rock-salt HfN; DFT (PBEsol); density of states within about 0.2 eV of the Fermi energy 0.311 states/eV per atom
Al3 Rh1 Ru4 Ti2 (P4mm, no. 99); SCAN; density of states within about 0.2 eV of the Fermi energy 0.455 states/eV per atom
Mo1 Si6 W2 (C2/m, no. 12), -0.75% uniaxial strain parallel to [100]; DFT (PBEsol); density of states within about 0.2 eV of the Fermi energy 0.083 states/eV per atom; elastic strain energy 1.230 meV/atom; longitudinal stress in uniaxial tension (+) or compression (−) -3.863 GPa
Al1 Ir1 Rh2 (P4/mmm, no. 123); SCAN (remark: doubtful); density of states within about 0.2 eV of the Fermi energy 0.712 states/eV per atom